Crystal & Case & Method & Remark & Vertical charge transition level above the VBM, charge -1 to -2 [eV] & Vertical transition level (-1 → -2), depth below the conduction band minimum [eV] & Vertical charge transition level above the VBM, charge -2 to -1 [eV] & Vertical transition level (-2 → -1), depth below the conduction band minimum [eV] \\
\hline
O-Zr-Al glass (18.2 at.% Zr and 18.2 at.% Al, balance O) & Ag atom occupying an Al site (Ag$_{\mathrm{Al}}$), site-to-site average & HSE & this method missed its lab check; a learned potential made the glass & 3.76 & 1.51 & 0.96 & 4.32 \\